{"compound": "N4 Rb2 Ti1 W1", "space_group": "I4̄", "system": "+2% (001) biaxial strain", "method": "HISS+SOC", "volume [Å³/atom]": 19}